Simulation summary

When SrCaPtCu (F-43m) (on the lattice of SrCaPtAu) is calculated with DFT (r2SCAN), the average nearest-neighbor distance ⟨d<sub>NN</sub>⟩ is 3.152 angstrom and the mean Cu-site bond distance (CN = 8) is 3.152 angstrom.
When AlB<sub>3</sub>N<sub>4</sub> (P-4m2) (+3.6% biaxial strain in the (001) plane, other dimensions held) is calculated with DFT (r2SCAN), the average nearest-neighbor distance ⟨d<sub>NN</sub>⟩ is 1.667 angstrom, the minimum first-shell distance around Al is 1.844 angstrom and the longest Al–neighbour distance in the first coordination sphere is 1.844 angstrom.
We ran DFT (r2SCAN) on GaAl<sub>3</sub>SbAs<sub>3</sub> (R3m) (-3.6% uniaxial strain along [1-100], other dimensions held) and found that its average nearest-neighbor distance ⟨d<sub>NN</sub>⟩ is 2.449 angstrom, its minimum first-shell distance around As is 2.431 angstrom and its longest As–neighbour distance in the first coordination sphere is 2.465 angstrom.
When InGaSSe<sub>2</sub> (Cc) (-1.5% biaxial strain in the (010) plane, other dimensions held) is calculated with DFT (r2SCAN), the average nearest-neighbor distance ⟨d<sub>NN</sub>⟩ is 2.340 angstrom, the minimum first-shell distance around Ga is 2.208 angstrom and the longest Ga–neighbour distance in the first coordination sphere is 2.449 angstrom.
We ran DFT (r2SCAN) on ScInAuAl (Pmmm) (on the lattice of ScInGaAl) and found that its average nearest-neighbor distance ⟨d<sub>NN</sub>⟩ is 2.964 angstrom and its mean Au-site bond distance (CN = 12) is 2.986 angstrom.
When Ba<sub>2</sub>Cu<sub>3</sub>AgO<sub>4</sub> (C2/m) (+2% uniaxial strain along [010], other dimensions held) is calculated with DFT (r2SCAN), the average nearest-neighbor distance ⟨d<sub>NN</sub>⟩ is 1.999 angstrom, the minimum first-shell distance around Ag is 2.094 angstrom and the longest Ag–neighbour distance in the first coordination sphere is 2.094 angstrom.
We ran DFT (r2SCAN) on B2 VRu (Pm-3m) (+3% biaxial strain in the (110) plane, other dimensions held) and found that its average nearest-neighbor distance ⟨d<sub>NN</sub>⟩ is 2.612 angstrom, its minimum first-shell distance around V is 2.612 angstrom and its longest V–neighbour distance in the first coordination sphere is 2.664 angstrom.
We ran DFT (r2SCAN) on Sr<sub>2</sub>AgMg (P4/mmm) (on the lattice of Sr2AgZn) and found that its average nearest-neighbor distance ⟨d<sub>NN</sub>⟩ is 3.336 angstrom and its mean Mg-site bond distance (CN = 8) is 3.456 angstrom.
When TaW<sub>3</sub>Mo<sub>4</sub> (Pmmm) (on the lattice of TaV3Mo4) is calculated with DFT (r2SCAN), the average nearest-neighbor distance ⟨d<sub>NN</sub>⟩ is 2.666 angstrom and the average distance from the W site to its first coordination shell is 2.822 angstrom.
We ran DFT (r2SCAN) on Ir<sub>5</sub>Tl (Cmmm) (on the lattice of Pt5Tl) and found that its average nearest-neighbor distance ⟨d<sub>NN</sub>⟩ is 2.724 angstrom and its mean Ir-site bond distance (CN = 12) is 2.835 angstrom.
When Ca<sub>2</sub>AuB (R3m) (on the lattice of Ca2IrB) is calculated with DFT (r2SCAN), the average nearest-neighbor distance ⟨d<sub>NN</sub>⟩ is 2.561 angstrom and the mean Au-site bond distance (CN = 3) is 2.120 angstrom.
We ran r²SCAN+rVV10 on Ca2PbCl6 (C2/m) (on the lattice of Ca2PbBr6) and found that its average nearest-neighbor distance ⟨d<sub>NN</sub>⟩ is 2.798 angstrom and its mean Cl-site bond distance (CN = 3) is 2.837 angstrom.
When KTlS<sub>2</sub> (P-6m2) (on the lattice of RbTlS2) is calculated with hybrid DFT (HSE06), the average nearest-neighbor distance ⟨d<sub>NN</sub>⟩ is 2.710 angstrom and the mean K-site bond distance (CN = 6) is 3.494 angstrom.
When In<sub>2</sub>GaAl<sub>2</sub>As<sub>5</sub> (I-4m2) (on the lattice of In2GaAl2P5) is calculated with DFT (r2SCAN), the average nearest-neighbor distance ⟨d<sub>NN</sub>⟩ is 2.412 angstrom and the mean As-site bond distance (CN = 4) is 2.443 angstrom.
We ran DFT (r2SCAN) on wurtzite SiC (+2.4% uniaxial strain along [1-100], other dimensions held) and found that its average nearest-neighbor distance ⟨d<sub>NN</sub>⟩ is 1.896 angstrom, its minimum first-shell distance around Si is 1.896 angstrom and its longest Si–neighbour distance in the first coordination sphere is 1.912 angstrom.
We ran hybrid DFT (HSE06) on Cu<sub>2</sub>AlBS<sub>4</sub> (I-4) (+1.6% biaxial strain in the (001) plane, other dimensions held) and found that its average nearest-neighbor distance ⟨d<sub>NN</sub>⟩ is 2.094 angstrom, its minimum first-shell distance around Cu is 2.322 angstrom and its longest Cu–neighbour distance in the first coordination sphere is 2.389 angstrom.